DFT results

gas-phase reaction Ir(Me-amd)(chd) → Ir(Me-amd) + chd, Me-amd: N,N'-dimethylacetamidinato, chd: 1,3-cyclohexadiene by r2SCAN-D4//PBE0-D3(BJ) (remark: not checked against measurements) → bond dissociation enthalpy at 298 K 416.2 kJ/mol
the gas-phase reaction TiCp2Br2 → TiCp2Br + Br by PBE0-D3(BJ) → bond dissociation enthalpy at 298 K 237.5 kJ/mol, reaction entropy at 298 K and 1 bar 149 J/(mol K)
the gas-phase reaction Y(NHMe)3 → Y(NHMe)2 + NHMe by PBE0-D3(BJ) (remark: not checked against measurements) → bond dissociation enthalpy at 298 K 352.4 kJ/mol, reaction entropy at 298 K and 1 bar 167 J/(mol K)
gas-phase reaction NbCl → Nb + Cl by ωB97M-V//PBE0-D3(BJ) (remark: not checked against measurements; spin-orbit coupling is treated only roughly) → bond dissociation enthalpy at 298 K 437.1 kJ/mol, Gibbs energy of reaction at 298 K and 1 bar 410 kJ/mol, Gibbs energy of reaction at 500 K and 1 bar 391 kJ/mol, Gibbs energy of reaction at 700 K and 1 bar 371 kJ/mol
gas-phase reaction BiCl2(NiPr2) → BiCl2 + NiPr2 by CCSD(T)//PBE0-D3(BJ) (remark: not checked against measurements) → bond dissociation enthalpy at 298 K 191.3 kJ/mol
gas-phase reaction HfCl3(NMe2) → HfCl3 + NMe2 by r2SCAN-D4//PBE0-D3(BJ) (remark: not checked against measurements) → bond dissociation enthalpy at 298 K 381.7 kJ/mol
gas-phase reaction AlH2(CF3) → AlH2 + CF3 by ωB97M-V//PBE0-D3(BJ) (remark: not checked against measurements) → bond dissociation enthalpy at 298 K 344.0 kJ/mol, Gibbs energy of reaction at 298 K and 1 bar 302 kJ/mol, Gibbs energy of reaction at 500 K and 1 bar 272 kJ/mol, Gibbs energy of reaction at 700 K and 1 bar 243 kJ/mol
gas-phase reaction Mo(CO)6 → Mo(CO)5 + CO by ωB97M-V//PBE0-D3(BJ) (remark: this method missed its lab check) → bond dissociation enthalpy at 298 K 154.9 kJ/mol, Gibbs energy of reaction at 298 K and 1 bar 105 kJ/mol, Gibbs energy of reaction at 500 K and 1 bar 70 kJ/mol, Gibbs energy of reaction at 700 K and 1 bar 35 kJ/mol
gas-phase reaction CoBr2 → CoBr + Br by r2SCAN-D4//PBE0-D3(BJ) → bond dissociation enthalpy at 298 K 366.4 kJ/mol
gas-phase reaction BiFCl2 → BiCl2 + F by ωB97M-V//PBE0-D3(BJ) (remark: not checked against measurements) → bond dissociation enthalpy at 298 K 398.4 kJ/mol, Gibbs energy of reaction at 298 K and 1 bar 359 kJ/mol, Gibbs energy of reaction at 500 K and 1 bar 333 kJ/mol, Gibbs energy of reaction at 700 K and 1 bar 306 kJ/mol
the gas-phase reaction BH2Br → BHBr + H by CCSD(T)//PBE0-D3(BJ) (remark: not checked against measurements) → bond dissociation enthalpy at 298 K 435.0 kJ/mol
gas-phase reaction TiHCl3 → TiCl3 + H by PBE0-D3(BJ) (remark: not checked against measurements) → bond dissociation enthalpy at 298 K 198.5 kJ/mol, reaction entropy at 298 K and 1 bar 112 J/(mol K)
gas-phase reaction Se(SiMe3)2 → Se(SiMe3) + SiMe3 by r2SCAN-D4//PBE0-D3(BJ) → bond dissociation enthalpy at 298 K 329.6 kJ/mol
gas-phase reaction CdH2 → CdH + H by ωB97M(2)//PBE0-D3(BJ) → bond dissociation enthalpy at 298 K 300.8 kJ/mol
gas-phase reaction GaMe2Et → GaMe2 + Et by CCSD(T)//PBE0-D3(BJ) (remark: not checked against measurements) → bond dissociation enthalpy at 298 K 300.9 kJ/mol
gas-phase reaction CoI3 → CoI2 + I by ωB97M-V//PBE0-D3(BJ) (remark: spin-contaminated; a ground state's spin is unsure; spin-orbit coupling is treated only roughly; the program warned about an electronic state) → bond dissociation enthalpy at 298 K 69.0 kJ/mol, Gibbs energy of reaction at 298 K and 1 bar 38 kJ/mol, Gibbs energy of reaction at 500 K and 1 bar 16 kJ/mol, Gibbs energy of reaction at 700 K and 1 bar -6 kJ/mol